hcp Al (P63/mmc), (10-10) surface, 9.8 Å film | r²SCAN (remark: doubtful) | density of states within about 0.2 eV of the Fermi level: 0.465 states/eV per atom
N2 Ta1 W1 (P3m1), (112̄0) face, 9.1 Å thick film | GGA-PBEsol | density of states within about 0.2 eV of the Fermi level: 0.428 states/eV per atom
Al1 Zr2 (I4/mcm), (101) face, 4.2 Å thick film | LDA | density of states within about 0.2 eV of the Fermi level: 1.496 states/eV per atom
Fe2 Si2 Y1 (I4/mmm), (100) face, 3.9 Å thick film | GGA-PBEsol (remark: doubtful) | density of states within about 0.2 eV of the Fermi level: 1.403 states/eV per atom
lautite (CuAsS), (001) face, 5.4 Å thick film | LDA | density of states within about 0.2 eV of the Fermi level: 0.315 states/eV per atom
Co1 Fe1 Si4 (C2/m), (001) face, 19.3 Å thick film | GGA-PBEsol (remark: doubtful) | density of states within about 0.2 eV of the Fermi level: 0.565 states/eV per atom
Nb1 O4 W1, (100)-cut slab, approximately 10 Å in thickness, {110}-oriented in the parent tetragonal frame, selenium in place of the outermost oxygen | r²SCAN | density of states within about 0.2 eV of the Fermi level: 0.526 states/eV per atom
N3 Ti1 Zr2 (Immm), (001) face, 14.1 Å thick film | GGA-PBEsol | density of states within about 0.2 eV of the Fermi level: 0.472 states/eV per atom
Br4 Cd1 Fe1 (C2/m) | LDA | density of states within about 0.2 eV of the Fermi level: 0.975 states/eV per atom | spin polarisation near the Fermi level: -100 % | largest spin moment on one atom: 3.354 μB
L11 NiCu, (101̄0) face, 5.8 Å thick film | WC | density of states within about 0.2 eV of the Fermi level: 1.114 states/eV per atom | spin polarisation near the Fermi level: -61.06 % | largest spin moment on one atom: 0.621 μB
Co1 Ni2 Si6 (P3̄m1), (101̄0) face, 9.9 Å thick film | GGA-PBE (remark: doubtful) | density of states within about 0.2 eV of the Fermi level: 0.335 states/eV per atom
Ag1 Al1 (R3̄m), (112̄0) face, 4.4 Å thick film | r²SCAN+SOC | density of states within about 0.2 eV of the Fermi level: 0.643 states/eV per atom